DFT results

[r2SCAN] wurtzite gallium(III) nitride, lithium interstitial defect complexed with scandium replacing gallium: binding energy of the complex (positive if bound) for Sc_Ga⁰ + Liᵢ⁺ -> (Sc_Ga–Liᵢ)⁺ = 0.09 eV
[HSE06] monoclinic ordered Hf₀.₅Zr₀.₅O₂ (space group Pc, No. 7), zirconium vacancy defect complexed with tungsten replacing hafnium, compositionally ordered alloy (remark: v_Zr(0) can rearrange into a lower defect; the host may rearrange around v_Zr(0); v_Zr can rearrange into a lower defect; a level of W_Hf–v_Zr may be missing): binding energy of the complex (positive if bound) for neutral pair from neutral constituents = 4.34 eV
[r2SCAN] ferroelectric orthorhombic hafnia, zirconium replacing hafnium complexed with yttrium replacing hafnium: binding energy of the complex (positive if bound) for Y_Hf⁰ + Zr_Hf⁰ -> (Y_Hf–Zr_Hf)⁰ = 0.00 eV, binding energy of the complex (positive if bound) for Y_Hf⁻ + Zr_Hf⁰ -> (Y_Hf–Zr_Hf)⁻ = 0.01 eV
[r2SCAN] β-gallium(III) oxide (space group C2/m, No. 12), gallium self-interstitial complexed with nitrogen replacing oxygen (remark: N_O–Ga_i(+4) may not be converged): binding energy of the complex (positive if bound) for N_O⁺ + Gaᵢ³⁺ -> (N_O–Gaᵢ)⁴⁺ = -0.63 eV
[HSE06] m-zirconium dioxide, zirconium vacancy defect complexed with germanium replacing zirconium (remark: Ge_Zr–v_Zr(-4) may not be converged; v_Zr can rearrange into a lower defect): binding energy of the complex (positive if bound) for Fermi energy at mid-gap = 0.58 eV
[PBE0] cubic BN (boron nitride) (space group F4̄3m, No. 216), boron vacancy defect complexed with silicon replacing boron: binding energy of the complex (positive if bound) for Si_B⁺ + Vac_B⁰ -> (Si_B–Vac_B)⁺ = 0.30 eV, binding energy of the complex (positive if bound) for Si_B⁺ + Vac_B⁻ -> (Si_B–Vac_B)⁰ = 1.40 eV, binding energy of the complex (positive if bound) for Si_B⁺ + Vac_B²⁻ -> (Si_B–Vac_B)⁻ = 2.15 eV
[HSE06] alpha-quartz silicon dioxide, carbon replacing silicon complexed with aluminum replacing silicon: binding energy of the complex (positive if bound) for Al_Si⁰ + C_Si⁺ -> (Al_Si–C_Si)⁺ = 0.80 eV, binding energy of the complex (positive if bound) for Al_Si⁰ + C_Si⁰ -> (Al_Si–C_Si)⁰ = 1.14 eV, binding energy of the complex (positive if bound) for Al_Si⁻ + C_Si⁰ -> (Al_Si–C_Si)⁻ = 0.43 eV
[r2SCAN] InGaZnO4 (space group P2/m), Sn on Ga's site next to a vacancy of In, an ordered alloy (remark: the host may rearrange around Sn_Ga–v_In(+1); Sn_Ga–v_In can rearrange into a lower defect; the host may rearrange around v_In(0)): binding energy of the complex (positive if bound) for Sn_Ga⁺ + Vac_In⁰ -> (Sn_Ga–Vac_In)⁺ = 0.20 eV
[r2SCAN] theta-Al2O3 (space group C2/m), F on O's site next to Hf on Al's site: binding energy of the complex (positive if bound) for F_O⁺ + Hf_Al⁺ -> (F_O–Hf_Al)²⁺ = -0.93 eV, binding energy of the complex (positive if bound) for F_O⁺ + Hf_Al⁻ -> (F_O–Hf_Al)⁰ = 0.93 eV, binding energy of the complex (positive if bound) for F_O⁰ + Hf_Al⁻ -> (F_O–Hf_Al)⁻ = 1.90 eV, binding energy of the complex (positive if bound) for F_O⁻ + Hf_Al⁻ -> (F_O–Hf_Al)²⁻ = 1.72 eV
[HSE06] cuprite (copper(I) oxide), oxygen vacancy defect complexed with zinc replacing copper: binding energy of the complex (positive if bound) for Zn_Cu⁺ + Vac_O⁰ -> (Zn_Cu–Vac_O)⁺ = 0.24 eV, binding energy of the complex (positive if bound) for Zn_Cu⁰ + Vac_O⁰ -> (Zn_Cu–Vac_O)⁰ = 0.22 eV, binding energy of the complex (positive if bound) for Zn_Cu⁻ + Vac_O⁰ -> (Zn_Cu–Vac_O)⁻ = 0.33 eV
[HSE06] zinc blende ZnSe (space group F4̄3m, No. 216), lithium replacing zinc complexed with aluminum replacing zinc: binding energy of the complex (positive if bound) for Fermi energy at the valence band edge = 0.42 eV, binding energy of the complex (positive if bound) for Fermi energy at mid-gap = 0.42 eV, binding energy of the complex (positive if bound) for Fermi energy at the conduction band edge = 0.42 eV, binding energy of the complex (positive if bound) for neutral pair from neutral constituents = 2.84 eV
[HSE06] c-indium(III) oxide, zirconium replacing indium complexed with fluorine replacing oxygen: binding energy of the complex (positive if bound) for F_O⁺ + Zr_In⁺ -> (F_O–Zr_In)²⁺ = -0.47 eV
[r2SCAN] CuAu-type In₀.₅Ga₀.₅As, hydrogen interstitial defect complexed with beryllium replacing gallium, compositionally ordered alloy: binding energy of the complex (positive if bound) for Be_Ga⁻ + Hᵢ⁺ -> (Be_Ga–Hᵢ)⁰ = 0.62 eV
[PBE0] hexagonal lanthana (space group P3̄m1, No. 164), hydrogen interstitial defect complexed with yttrium replacing lanthanum: binding energy of the complex (positive if bound) for Y_La⁰ + Hᵢ⁺ -> (Y_La–Hᵢ)⁺ = 0.25 eV, binding energy of the complex (positive if bound) for Y_La⁰ + Hᵢ⁻ -> (Y_La–Hᵢ)⁻ = 0.10 eV
[r2SCAN] 4H-silicon carbide, sulfur replacing carbon complexed with oxygen replacing carbon (remark: O_C–S_C(+4) may not be converged): binding energy of the complex (positive if bound) for O_C²⁺ + S_C²⁺ -> (O_C–S_C)⁴⁺ = -1.71 eV
[r2SCAN] molybdenite (molybdenum disulphide) (space group P6₃/mmc, No. 194), rhenium replacing molybdenum complexed with carbon replacing sulfur (remark: the donor level of Re_Mo is probably too deep): binding energy of the complex (positive if bound) for C_S⁰ + Re_Mo⁺ -> (C_S–Re_Mo)⁺ = 0.23 eV, binding energy of the complex (positive if bound) for C_S⁻ + Re_Mo⁺ -> (C_S–Re_Mo)⁰ = 0.69 eV, binding energy of the complex (positive if bound) for C_S⁻ + Re_Mo⁰ -> (C_S–Re_Mo)⁻ = 0.89 eV
[HSE06] zinc blende cadmium telluride (space group F4̄3m, No. 216), tellurium vacancy defect complexed with arsenic replacing tellurium (remark: the host may rearrange around As_Te–v_Te(-1)): binding energy of the complex (positive if bound) for Fermi energy at the conduction band edge = 0.19 eV
[HSE06] C (space group Fd-3m), Mg on C's site next to N on C's site: binding energy of the complex (positive if bound) for Mg_C⁰ + N_C⁺ -> (Mg_C–N_C)⁺ = 3.21 eV, binding energy of the complex (positive if bound) for Mg_C⁻ + N_C⁺ -> (Mg_C–N_C)⁰ = 3.99 eV, binding energy of the complex (positive if bound) for Mg_C²⁻ + N_C⁺ -> (Mg_C–N_C)⁻ = 4.79 eV
[r2SCAN] c-silicon, substitutional sulfur complexed with substitutional phosphorus: binding energy of the complex (positive if bound) for P_Si⁺ + S_Si⁰ -> (P_Si–S_Si)⁺ = 1.05 eV
[PBE0] cubic MgO (magnesia) (space group Fm3̄m, No. 225), magnesium vacancy defect complexed with nitrogen replacing oxygen (remark: N_O–v_Mg can rearrange into a lower defect): binding energy of the complex (positive if bound) for N_O⁺ + Vac_Mg⁰ -> (N_O–Vac_Mg)⁺ = 3.71 eV, binding energy of the complex (positive if bound) for N_O⁺ + Vac_Mg²⁻ -> (N_O–Vac_Mg)⁻ = 1.50 eV, binding energy of the complex (positive if bound) for N_O⁰ + Vac_Mg²⁻ -> (N_O–Vac_Mg)²⁻ = 0.31 eV, binding energy of the complex (positive if bound) for N_O⁻ + Vac_Mg²⁻ -> (N_O–Vac_Mg)³⁻ = -1.63 eV
[r2SCAN] zinc-blende SiGe (space group F-43m), Sn on Ge's site next to interstitial F, an ordered alloy (remark: Sn_Ge(0) can rearrange into a lower defect; F_i(+1) can rearrange into a lower defect; F_i can rearrange into a lower defect): binding energy of the complex (positive if bound) for Sn_Ge⁰ + Fᵢ⁺ -> (Sn_Ge–Fᵢ)⁺ = 0.10 eV
[HSE06] β-silicon nitride, oxygen interstitial defect complexed with carbon replacing silicon (remark: C_Si–O_i(+2) can rearrange into a lower defect; C_Si–O_i can rearrange into a lower defect; the host may rearrange around C_Si–O_i(+2)): binding energy of the complex (positive if bound) for C_Si⁺ + Oᵢ⁺ -> (C_Si–Oᵢ)²⁺ = 1.19 eV
[HSE06] wurtzite zinc(II) oxide, sulfur replacing oxygen complexed with nitrogen replacing oxygen (remark: N_O–S_O can rearrange into a lower defect): binding energy of the complex (positive if bound) for Fermi energy at mid-gap = 0.24 eV, binding energy of the complex (positive if bound) for Fermi energy at the conduction band edge = 0.01 eV, binding energy of the complex (positive if bound) for neutral pair from neutral constituents = 0.24 eV
[HSE06] Si2N2O (space group Cmc21), F on O's site next to F on O's site: binding energy of the complex (positive if bound) for F_O⁺ + F_O⁺ -> (F_O–F_O)²⁺ = -0.47 eV, binding energy of the complex (positive if bound) for F_O⁻ + F_O⁺ -> (F_O–F_O)⁰ = 0.71 eV, binding energy of the complex (positive if bound) for F_O⁻ + F_O⁻ -> (F_O–F_O)²⁻ = -0.48 eV
[HSE06] zinc blende aluminum arsenide, tellurium replacing arsenic complexed with oxygen replacing arsenic: binding energy of the complex (positive if bound) for Fermi energy at the valence band edge = -0.19 eV
[PBE0] zircon-type hafnium orthosilicate, hydrogen interstitial defect complexed with boron replacing silicon: binding energy of the complex (positive if bound) for B_Si⁰ + Hᵢ⁺ -> (B_Si–Hᵢ)⁺ = 0.69 eV, binding energy of the complex (positive if bound) for B_Si⁻ + Hᵢ⁺ -> (B_Si–Hᵢ)⁰ = 1.25 eV, binding energy of the complex (positive if bound) for B_Si⁻ + Hᵢ⁻ -> (B_Si–Hᵢ)²⁻ = -0.80 eV
[HSE06] wurtzite aluminum nitride, silicon replacing aluminum complexed with gallium replacing aluminum: binding energy of the complex (positive if bound) for Fermi energy at the valence band edge = 0.03 eV, binding energy of the complex (positive if bound) for Fermi energy at mid-gap = 0.03 eV, binding energy of the complex (positive if bound) for Fermi energy at the conduction band edge = 0.27 eV, binding energy of the complex (positive if bound) for neutral pair from neutral constituents = 0.03 eV
[r2SCAN] cassiterite (stannic oxide), oxygen vacancy defect complexed with nitrogen replacing oxygen: binding energy of the complex (positive if bound) for N_O⁰ + Vac_O²⁺ -> (N_O–Vac_O)²⁺ = 0.38 eV, binding energy of the complex (positive if bound) for N_O⁰ + Vac_O⁺ -> (N_O–Vac_O)⁺ = 1.21 eV
[r2SCAN] ZB gallium(III) arsenide, arsenic vacancy defect complexed with copper replacing gallium (remark: the host may rearrange around Cu_Ga–v_As(-3); v_As can rearrange into a lower defect): binding energy of the complex (positive if bound) for Cu_Ga²⁻ + Vac_As⁻ -> (Cu_Ga–Vac_As)³⁻ = 0.15 eV
[HSE06] diamond-cubic Ge (space group Fd-3m), C on Ge's site next to interstitial Li: binding energy of the complex (positive if bound) for Fermi energy at the valence band edge = -0.12 eV, binding energy of the complex (positive if bound) for Fermi energy at mid-gap = -0.12 eV, binding energy of the complex (positive if bound) for Fermi energy at the conduction band edge = -0.12 eV, binding energy of the complex (positive if bound) for neutral pair from neutral constituents = -0.12 eV
[r2SCAN] cubic gallium(III) phosphide, zinc replacing gallium complexed with zinc replacing gallium: binding energy of the complex (positive if bound) for Zn_Ga⁻ + Zn_Ga⁻ -> (Zn_Ga–Zn_Ga)²⁻ = -0.35 eV
[r2SCAN] hexagonal germania, yttrium replacing germanium complexed with nitrogen replacing oxygen (remark: N_O–Y_Ge can rearrange into a lower defect; the host may rearrange around N_O–Y_Ge(+1); Y_Ge can rearrange into a lower defect): binding energy of the complex (positive if bound) for N_O⁺ + Y_Ge⁰ -> (N_O–Y_Ge)⁺ = 2.54 eV